First-principles data

With WC, we obtain for NbZrN2 [P4/mmm] (remark: doubtful: the k-mesh, or the interpolation on it, may be too coarse) a D(E) averaged from about 0.2 eV below to about 0.2 eV above E_F of 0.446 states/eV per atom and an average band velocity magnitude at E_F of 8.208 10⁵ m/s.
With DFT-LDA, we obtain for Ni3Ga2Sn2 [Cm] (uniaxial strain ε = +1% along [100]) a D(E) averaged from about 0.2 eV below to about 0.2 eV above E_F of 0.448 states/eV per atom, an elastic strain energy of 0.390 meV atom⁻¹ and a uniaxial stress (tension positive) of 1.072 GPa.
Calculations on Sn2S3Te [P3m1] with DFT (PBE) yield a D(E) averaged from about 0.2 eV below to about 0.2 eV above E_F of 0.389 states/eV per atom.
With DFT-LDA, we obtain for Cd2SSe [Amm2] (remark: doubtful) a D(E) averaged from about 0.2 eV below to about 0.2 eV above E_F of 0.071 states/eV per atom.
With DFT (PBEsol), we obtain for NiAuSn6Bi2 [P2] (remark: doubtful) a D(E) averaged from about 0.2 eV below to about 0.2 eV above E_F of 0.410 states/eV per atom.
With DFT (PBE), we obtain for zinc germanium diarsenide [R3m] a D(E) averaged from about 0.2 eV below to about 0.2 eV above E_F of 0.170 states/eV per atom, an average band velocity magnitude at E_F of 4.474 10⁵ m/s and a relative energy E_rel (reference: I-42d structure) of 57.34 meV atom⁻¹.
With DFT (PBEsol), we obtain for WMo [Imma] a D(E) averaged from about 0.2 eV below to about 0.2 eV above E_F of 0.526 states/eV per atom.
Calculations on HfZrN2 [P4/nmm] (-2% equibiaxial strain in (001)) with DFT (PBE) yield a D(E) averaged from about 0.2 eV below to about 0.2 eV above E_F of 0.304 states/eV per atom and a ⟨σ_∥⟩ (tension positive) of -14.27 GPa.
Calculations on NbWS4 [Cm] (uniaxial strain ε = +1.6% along [001]) with vdW-DF-C09 yield a D(E) averaged from about 0.2 eV below to about 0.2 eV above E_F of 0.454 states/eV per atom.
Calculations on a sheet of HfSnSe2Te2 (-1.5% biaxial strain in its plane) with RPBE yield a D(E) averaged from about 0.2 eV below to about 0.2 eV above E_F of 0.255 states/eV per atom.
Calculations on a 2D slab of nickelous oxide (in-plane uniaxial ε = +2.4%, ⊥ shortest lattice translation) with WC yield a D(E) averaged from about 0.2 eV below to about 0.2 eV above E_F of 0.688 states/eV per atom, a spin polarization near the Fermi level of -39.69 % and a maximum local spin moment of 0.868 μ_B.
Calculations on Mn3FeP4 [Pm] with DFT (PBE) yield a D(E) averaged from about 0.2 eV below to about 0.2 eV above E_F of 0.605 states/eV per atom, a spin polarization near the Fermi level of -51.89 % and a maximum local spin moment of 1.494 μ_B.
With vdW-DF-C09, we obtain for HfZrTaNb2N5 [Imm2] (+3.6% shear deformation between [001] and [100]) a D(E) averaged from about 0.2 eV below to about 0.2 eV above E_F of 0.368 states/eV per atom.
Calculations on Zr4Al3 [P6/mmm] (+1.2% equibiaxial strain in (0001)) with r2SCAN meta-GGA yield a D(E) averaged from about 0.2 eV below to about 0.2 eV above E_F of 0.437 states/eV per atom, an elastic strain energy of 4.236 meV atom⁻¹ and a ⟨σ_∥⟩ (tension positive) of 2.815 GPa.
Calculations on B2 CoAl [Pm-3m] (at 6 GPa) with DFT-LDA yield a D(E) averaged from about 0.2 eV below to about 0.2 eV above E_F of 0.361 states/eV per atom, an average band velocity magnitude at E_F of 3.171 10⁵ m/s, a ħω_p (directional average) of 4.229 eV and a product of resistivity and electron mean free path, averaged over directions of 16.27 10⁻¹⁶ Ω m².
Calculations on HfW2Ge3Si3 [I4mm] (cell parameters taken from VW2Ge3Si3) with r2SCAN meta-GGA yield a D(E) averaged from about 0.2 eV below to about 0.2 eV above E_F of 0.180 states/eV per atom.